Simulation summary

Crystal & Symmetry & System & Functional & Remark & E_f [eV per atom] & experiment \\
\hline
indium mononitride & - & - & DFT-PBE & - & 0.1 & formation enthalpy -4.2 kcal/mol (298 K) \\
Au₄MnWO₆ & P1̄ & - & PBE+U & - & -1.1 & - \\
PbAl2ZrO6 & P4/mmm & - & DFT-PBE & doubtful: it includes the strain energy of another functional's geometry & -2.5 & - \\
Ba₂Hf₂O₅S & Pmmm & - & DFT-PBE & - & -3.0 & - \\
SnGePb₃ & R3m & - & DFT-PBEsol & - & 0.3 & - \\
In4GaP3Sb2 & Cm & - & LAK & doubtful: it includes the strain energy of another functional's geometry & -0.3 & - \\
LaVTe₄ & P2/m & - & PBE+D3(BJ) & - & -0.6 & - \\
TiNbN₂ & Imma & - & DFT (r2SCAN) & - & -1.6 & - \\
Cu3In3N2Bi2 & P4mm & - & DFT-PBE & - & 0.4 & - \\
HfSnS2Se2 & - & sheet & RPBE & doubtful: it includes the strain energy of another functional's geometry & -0.8 & - \\
PbGeO2 & P4mm & - & rev-vdW-DF2 & - & -1.2 & - \\
ReSSe & P6̄m2 & - & MACE-MPA-0 (machine-learned potential) & doubtful: it includes the strain energy of another functional's geometry & -0.2 & - \\
MgLaLuS₄ & I4mm & - & r2SCAN+rVV10 & doubtful: it includes the strain energy of another functional's geometry & -2.0 & - \\
ZnPbSe₂ & P4mm & - & SCAN & doubtful: it includes the strain energy of another functional's geometry & -0.3 & - \\
Al5P3As2 & R3m & - & DFT-PBEsol & doubtful: it includes the strain energy of another functional's geometry & -0.5 & - \\
Sc₃AlO₆ & R3 & - & DFT-PBEsol & - & -3.5 & - \\
NaH₆SeO₆F & R3 & - & DFT-PBEsol & - & -1.2 & - \\
Pb₄C₃Ge & P3m1 & - & SevenNet-l3i5 (machine-learned potential) & doubtful: it includes the strain energy of another functional's geometry & 1.2 & - \\
HfTaNbC3 & I4mm & - & SCAN & doubtful: it includes the strain energy of another functional's geometry & -0.8 & - \\
LaCo₄Ni₃O₁₂ & Im3̄ & - & PBE+U & - & -1.5 & - \\
MoRu₂IrO₈ & Pmmm & - & DFT-PBEsol & doubtful: it includes the strain energy of another functional's geometry & -1.2 & - \\
KHg3NiF9 & P-6c2 & - & PBE+U & - & -2.0 & - \\
GdPt₂AgZn₂ & Imm2 & - & DFT-PBE & - & -0.7 & - \\
BaSrHfTiO₆ & F4̄3m & - & DFT-PBE & - & -3.2 & - \\
Pt₂Se₃S & - & 2D sheet & PET-MAD-S 1.6 (machine-learned potential) & - & -0.4 & - \\
CdZnSeTe & P3m1 & - & PET-OMAD-S (machine-learned potential) & - & -0.4 & - \\
InAgO & P4̄2m & - & DFT (r2SCAN) & - & -0.3 & - \\
Ba₄Zr₃SnO₁₂ & Im3̄m & - & MACE-MPA-0 (machine-learned potential) & - & -3.1 & - \\
MoV3O8 & C2/m & - & DFT-PBEsol & - & -2.3 & - \\
SnHfS₂Te₂ & Pm & - & SevenNet-0 (machine-learned potential) & doubtful: it includes the strain energy of another functional's geometry & -0.7 & - \\
CsCl-type MnAu & - & - & PW91 & doubtful: it includes the strain energy of another functional's geometry & -0.2 & - \\
Pb₂HfRuO₆ & C2/m & - & DFT (LDA) & doubtful: it includes the strain energy of another functional's geometry & -2.0 & - \\